| compound | symmetry | case | theory | remark | result |
|---|---|---|---|---|---|
| LaMnP₂ | R3̄m | using the LaTiP₂ cell parameters | optB88-vdW | - | density of states within about 0.2 eV of the Fermi level 0.795 states/eV per atom; mean Fermi velocity 3.240 10⁵ m/s; spin polarisation near the Fermi level 8.29 %; largest spin moment on one atom 2.919 μB |
| Nb₂Ti₃Cu₄ | P3̄m1 | using the Nb₂Ti₃Mo₄ cell parameters | TASK | - | density of states within about 0.2 eV of the Fermi level 1.261 states/eV per atom |
| Sc₅PdGa₄ | P4/mmm | - | r²SCAN | - | density of states within about 0.2 eV of the Fermi level 0.389 states/eV per atom; shear modulus (Hill average) 38.03 GPa; Young's modulus (Hill average) 99.82 GPa; elastic constant C11 111.5 GPa; elastic constant C12 80.82 GPa; elastic constant C13 76.42 GPa |
| ZrSb | P213 | - | TM | - | density of states within about 0.2 eV of the Fermi level 0.406 states/eV per atom |
| GeC | Imm2 | using the SiC cell parameters | rev-vdW-DF2 | - | density of states within about 0.2 eV of the Fermi level 0.167 states/eV per atom |
| TiVPd₄ | C2/m | - | LDA | - | density of states within about 0.2 eV of the Fermi level 0.906 states/eV per atom |
| SnV₂Te₄ | C2/m | - | PBEsol | - | density of states within about 0.2 eV of the Fermi level 0.573 states/eV per atom |
| Ta4TiVFe2 | P4/mmm | - | r²SCAN | doubtful: a missing or small moment may come from starting with too little spin, or none | density of states within about 0.2 eV of the Fermi level 0.624 states/eV per atom |
| ScNiGa | P-62m | - | PBEsol | doubtful | density of states within about 0.2 eV of the Fermi level 0.731 states/eV per atom |
| Ta₃Pt₃Cu₄ | P3m1 | using the Ta₃Co₃Cu₄ cell parameters | r²SCAN | - | density of states within about 0.2 eV of the Fermi level 0.518 states/eV per atom |
| ScAuCd | P4/mmm | - | r²SCAN | - | density of states within about 0.2 eV of the Fermi level 0.454 states/eV per atom |
| Zr₄N | Pm3̄m | - | PBEsol | - | density of states within about 0.2 eV of the Fermi level 0.789 states/eV per atom; shear modulus (Hill average) 76.31 GPa; Young's modulus (Hill average) 194.6 GPa; elastic constant C11 225.8 GPa; elastic constant C12 103.0 GPa; elastic constant C44 88.26 GPa |
| Ta | Cccm | - | WC | - | density of states within about 0.2 eV of the Fermi level 0.851 states/eV per atom |
| CoNiGe2Si2 | R3m | +3% biaxial strain in the (0001) plane, other dimensions held | r²SCAN | - | density of states within about 0.2 eV of the Fermi level 0.230 states/eV per atom; mean in-plane stress, positive in tension 9.153 GPa |
| Ni₂CuSn | Amm2 | using the Ni₂AgSn cell parameters | SOGGA | - | density of states within about 0.2 eV of the Fermi level 0.734 states/eV per atom |
| Ce4IrSeS2 | P2/m | - | PBEsol+SOC | - | density of states within about 0.2 eV of the Fermi level 3.448 states/eV per atom; largest spin moment on one atom 0.406 μB; largest orbital moment on one atom, in size 0.343 μB |